Computed values

[r2SCAN+rVV10] Sc3SiTe2 (P-3m1): enthalpy of formation = -1.18 eV per atom